Task: estimate the transition-state theory on RPBE//r²SCAN+rVV10 result for the etch step (*Ge)GeCl3 + Br(g) → *Ge• + GeBrCl3(g) (Br• breaking the last Ge-Ge back bond; once the site has reacted with 2 Cl2) on Ge(100) 2×1 with both atoms of every dimer bearing one Cl (1.28 nm² cell) (remark: r2SCAN+rVV10 missed its lab check on barriers; includes the strain of a crowded layer; semilocal DFT tends to lower or remove radicals' barriers; without the halogen atom's spin-orbit coupling).
Answer: log10 of the rate in s⁻¹ at which a free site reacts over the barrier with the gas at 1 Torr, 25 °C -4.3, log10 of the rate in s⁻¹ at which a free site reacts over the barrier with the gas at 1 Torr, 250 °C -0.7 and log10 of the rate in s⁻¹ at which a free site reacts over the barrier with the gas at 1 Torr, 600 °C 1.2

Q: What does RPBE//rev-vdW-DF2 give for the reaction Ru(PhEt)(chd)* → Ru(PhEt)* + chd* on Ru(10-11) (PhEt: ethylbenzene, chd: 1,3-cyclohexadiene) (remark: an adsorbed state has a lower form, perhaps behind a barrier; only an estimate, as no saddle converged)?
A: The activation energy from the adsorbed reactant is 3.21 eV.

Q: What does DFT-r2SCAN give for W interstitial in a-Si₃N₄ (mean over cells' lowest sites) (remark: not checked against measurements; a learned potential made the glass; the guest binds to a flaw of the glass in some cells)?
A: The trap level E_t − E_v (+4/+3) is 0.11 eV, the trap level E_t − E_v (+3/+2) is 0.49 eV, the trap level E_t − E_v (+2/+1) is 1.29 eV and the trap level E_t − E_v (+1/0) is 1.40 eV.

Task: estimate the HSE06 on r²SCAN+rVV10 geometries result for antipolar orthorhombic (Pbca) HfO2 with Y on 6.25% of the cation sites and Nb on 6.25% of the cation sites (clamped to the polar phase's (001) plane at -2% biaxial strain, in its own lowest orientation, one quasi-random Hf28Y2Nb2O64 cell) (remark: not checked against measurements).
Answer: ΔE vs. polar Pca21 film -50.3 meV per formula unit

Q: What does r²SCAN+rVV10 give for the reaction Si-O + HCl → Si-Cl + H-O of one molecule with one Si-O bond in a-SiOₓ (x = 1.5, Si₄₄O₆₆ model) (at one 1.63 Å bond picked as typical, with the attacked Si bonded to 3 O and 1 Si, and the leaving O to 2 Si at an angle of 146° to the bond) (remark: the glass is a bond-switching model)?
A: The zero-point correction ΔE_ZPE for the intact molecule adjacent to the bond before reaction (vs. isolated molecule and pristine glass) is 0.07 eV.

Q: What does rev-vdW-DF2 give for the reaction Co(tmeda)Cl2* → Co(tmeda)Cl* + Cl* on Co(0001) (tmeda: tetramethylethylenediamine) (remark: this method missed its lab check; a bond is so stretched that an adsorbate may be little more than its pieces; the path may not begin at the reactant's pose; it probably has a faster way to split; no saddle was found on the path; further bonds break past the saddle)?
A: The E_max(proposed path) − E(adsorbed reactant) is 0.10 eV.

Task: estimate the optB88-vdW//rev-vdW-DF2 result for Co(tmeda)Cl2 adsorbed on Co/Si-terminated CoSi(100) precovered with 6.4 Cl per nm² (1.56 nm² cell, tmeda: tetramethylethylenediamine) (remark: the same calculation in rev-vdW-DF2 missed its lab check on clean surfaces).
Answer: surface binding energy of the adsorbate, E_b (negative if bound) -1.42 eV

Q: What does r²SCAN with HSE06 band edges + a hydrogenic model with r²SCAN's band mass give for La replacing Zn (LaZn) in MgZn₇Se₈ (F4̄3m) (an ordered alloy, on the 4b site with 4 Se neighbours at a mean 2.47 Å) (remark: less sure for a partly filled d or f shell; the host's gap may be too narrow; this method missed its lab check)?
A: The trap level E_t − E_v (+1/0) is 2.47 eV and the trap depth E_c − E_t (+1/0) is 0.02 eV.

Q: What does r²SCAN+rVV10 give for an isolated slab with 6 metal-atom layers built from bulk P21/c HfO₂ in the (001) orientation (2×1 cell, bare, doped with 1 Ce for Hf per 53 Å² cell, dopants in the middle layers) (remark: not checked against measurements)?
A: The average effective coordination number of Ce is 6.5, the average Ce–ligand distance in the first coordination shell is 2.243 Å, the mean Ce Bader charge is 2.40 e and the average change in host bond vectors far from the dopant sites is 0.02 Å.

Task: estimate the r²SCAN+rVV10//rev-vdW-DF2 result for the reaction HF* → F* + H* on Al/Ir-terminated IrAl(110) precovered with 11.7 F per nm² (1.02 nm² cell) (remark: the same calculation in rev-vdW-DF2 missed its lab check on clean surfaces' barriers; the surface itself rearranges; the layer rearranges into a lower form than its reference; the layer has a lower arrangement that the search missed; counts from the reactant's rearranged layer; the top may be too high, as its layer is in a higher form than the reactant's; may include a further rebuilding of the surface).
Answer: activation energy from the adsorbed reactant 0.52 eV

Task: estimate the DFT-r2SCAN result for one impact of a neutral 5 eV Cl atom on bare monoclinic HfO2(-111) (incident along the normal, on a line that passes 0.80 Å from O 1.2 Å below the top and 1.59 Å from Hf 1.2 Å below the top, slab at 0 K, at the moment of the greatest force on the projectile) (remark: not checked against measurements; one trajectory, not a mean).
Answer: E_pot relative to the resting slab plus the isolated projectile 2.97 eV

Q: What does PBEsol on r²SCAN+rVV10 geometries give for a free-standing (110) film of 10 cation layers cut from zinc blende (F-43m) ZnO (indexed on a 4.5 × 4.5 × 4.5 Å cell, 2×2 cell, with 6 H2O taken up on each face per 58 Å² cell) (remark: the same calculation in r2SCAN+rVV10 missed its lab check)?
A: The E_surf (mean of both faces, relative to the crystal and free H2O at 0 K) is -0.69 J/m^2 and the ΔE_ads per H₂O vs. the bare slab (exothermic if negative) is -1.052 eV.

Task: estimate the DFT-HSE06 result for Ta in an interstitial position (Taᵢ) in Si₂ON₂ (Cmc2₁) (with the pure elements as reservoirs) (remark: a lower state may be missing; a hybrid suits this metal reservoir poorly; not checked against measurements).
Answer: defect formation energy at the valence band maximum (q = +2) -0.20 eV

Task: estimate the r²SCAN+rVV10 result for the reaction Al-O + HCl → Al-Cl + H-O of one molecule with one Al-O bond in non-crystalline Al₃O₃N (at one 1.95 Å bond picked for a low transition state, with the attacked Al bonded to 4 O and 1 N, and the leaving O to 3 Al at angles of 109° and 138° to the bond) (remark: this method missed its lab check on reaction energies; a learned potential made the glass; other bonds change too; the search is unsure in glasses with a metal; the molecule falls apart with no barrier).
Answer: reaction energy ΔE referenced to the isolated molecule and the bare glass, negative if favorable 0.67 eV

Q: What does DFT-HSE06 give for the B–Be complex (B_Ga–Beᵢ) in wurtzite GaN (P6₃mc) (charge +1, spin 1/2, about Cs symmetry, nucleus: Ga with 4 N at 1.93 to 1.95 Å, 4.81 Å from the atom with the most spin, mean of 2 alike) (remark: this charge is never the stable one; the isotropic part lacks core polarization)?
A: The smallest-magnitude principal value of the ⁶⁹Ga hyperfine tensor is 44.5 MHz, the ⁶⁹Ga A-tensor eigenvalue of intermediate magnitude is 44.5 MHz and the ⁶⁹Ga A-tensor eigenvalue of largest magnitude is 51.1 MHz.

Task: estimate the r²SCAN on HSE06 geometries result for the Ge–Mg complex (GeGa–MgGa) in β-Ga₂O₃ (C2/m) (charge +1, spin 1/2, on the Ga site with 4 O at a mean 1.84 Å and the Ga site with 6 O at a mean 2.00 Å, about C1 symmetry, nucleus: Ga with 4 O at 1.82 to 1.91 Å, 3.27 Å from the atom with the most spin) (remark: the sign means little, as η is near 1).
Answer: ⁶⁹Ga nuclear quadrupole coupling eQV_zz/h 24.7 MHz

Task: estimate the r²SCAN on r²SCAN+rVV10 geometries result for a surface Ta atom (bonded to 5 N, and to C of the adsorbate; 0.5 Å below the adsorbate-free surface's top heavy atom) beside intact adsorbed acetone on adsorbate-free cubic-phase TaN(100) with structural distortion (coverage 0.65 per nm²) (remark: the thin slab distorts; the surface is metastable, as it has a lower form).
Answer: Ta Bader charge (ground state) 1.89 e and q_Bader(Ta) with the core hole (hole charge included) 1.37 e

Q: What does r²SCAN+rVV10 give for antiparallel bilayer CdCl₂ sliding from AbC AcB to AbC BaC stacking (sites lettered from the bottom, anions in capitals) (remark: this method missed its lab check)?
A: The FK-model width of a shear domain boundary is 2.78 nm.

Task: estimate the r²SCAN+rVV10 result for the reaction Zr(NEtMe)4 → Zr(NEtMe)3* + NEtMe* (dissociative adsorption) on bare Si(100), with buckled dimers (p(2×2)) (1.18 nm² cell).
Answer: ZPE correction to the pre-reaction adsorption energy 0.05 eV and ZPE(product) − ZPE(separated reactants) 0.04 eV

Task: estimate the DD-RSH-CAM result for H in an interstitial position (Hᵢ) in Ga₃AlP₄ (P4̄3m) (an ordered alloy) (remark: a lower state may be missing; this method missed its lab check).
Answer: trap level E_t − E_v (+1/-1) 1.33 eV and trap depth E_c − E_t (+1/-1) 1.04 eV

Q: What does r²SCAN on r²SCAN+rVV10 geometries give for a Cl atom (in ClMoO2; bonded to Mo) of reacted MoO2Cl2 (split into ClMoO2 (on O and Ti) and Cl (on Ti)) on bare r-TiO₂(110) (rutile phase) (coverage 0.87 per nm²) (remark: other products may be lower)?
A: The Cl Bader charge (ground state) is -0.44 e, the q_Bader(Cl) with the core hole (hole charge included) is 0.16 e and the screening electrons gained by the adsorbate with the core hole (Bader count, which overstates charge transfer) is 0.26.

Q: What does DFT-r2SCAN give for an In atom (bonded to 6 O; 3.44 Å from the defect) at an O vacancy holding one H (charge -1; as H on metal; the missing O was bonded to 2 In and 2 Zn; nearest metals Zn at 1.9 Å, In at 2.2 Å, In at 2.3 Å, Zn at 2.3 Å and Zn at 3.0 Å) in non-crystalline In–Ga–Zn oxide with [In]:[Ga]:[Zn] = 3:1:1 (remark: not checked against measurements; a learned potential made the glass; it may ionize in a larger cell; metals trap two of the electrons, and in HSE06 such forms are almost never as stable as charge +1; without the cell's charged background, about 0.2 eV higher per unit of positive charge; with the core hole its sign may differ)?
A: The initial-state In 1s core-level shift (CLS) from the mean In binding energy in the defect-free film is 0.18 eV and the initial-state In 1s core-level shift (CLS) from the same atom's binding energy in the pristine structure is -0.04 eV.

Q: What does r²SCAN+rVV10 give for initially unpassivated silver (111) surface with oxygen adsorbed to an areal density of 27.8 atoms/nm² (0.86 nm² cell) (remark: a rebuilt layer, which a real surface needn't reach; the slab may be too thin)?
A: The mean net Bader charge before modification, lifted surface Ag atoms bonded to 2 added O atoms is 0.00 e, the mean Bader charge of lifted surface Ag bonded to 2 O from the added atoms, after modification is 0.55 e, the average length of the intact Ag–Ag back bonds before surface modification, for a lifted surface Ag that binds 2 added O is 2.881 Å and the avg. d(Ag–Ag) of intact backbonds after modification (lifted surface Ag bound to 2 added O) is 3.105 Å.

Q: What does HSE06 on r²SCAN geometries give for a Zn atom (bonded to 5 O; 3.14 Å from the defect) at an O vacancy (charge 0; the missing O was bonded to 2 In and 2 Zn; nearest metals Zn at 1.5 Å, Zn at 1.6 Å, In at 2.3 Å, In at 2.6 Å and Zn at 2.9 Å) in amorphous In-Zn mixed oxide with a molar In-to-Zn ratio of 1:2 (remark: such values missed their lab check; a learned potential made the glass)?
A: The ⁶⁷Zn NQCC (C_Q) is 14.2 MHz.